According to r²SCAN+rVV10, V2Mo3Cr4(10-10) (space group P-3m1) (film thickness 10.9 Å) has a work function of 4.15 eV.

According to PBEsol, Ti3GeC(110) (space group Cmcm) (film thickness 12.1 Å) has a work function of 3.44 eV.

According to r²SCAN, PdAuAgCu(110) (space group P4mm) (film thickness 8.1 Å) has a work function of 4.70 eV.

According to r²SCAN, a (110) film of GdPtSi (about 7 Å thick) has a work function of 3.85 eV.